When SnPtS4 [P-3m1] (+0.75% biaxial strain in the (0001) plane) is calculated with PBE+D3(BJ), the εzz (z normal to the (0001) plane) is -1.171 %.
We ran PBEsol on wurtzite LiF [P63mc] (-1% biaxial strain in the (0001) plane) and found that its εzz (z normal to the (0001) plane) is 1.256 %.
When trigonal CdMgTe2 [#156] (under biaxial strain of -0.75% in the (0001) plane) is calculated with PBEsol, the εzz (z normal to the (0001) plane) is 0.639 %.
When rhombohedral AlIn3P4 [#160] (under biaxial strain of -1% in the (0001) plane) is calculated with PBEsol, the εzz (z normal to the (0001) plane) is 0.605 %.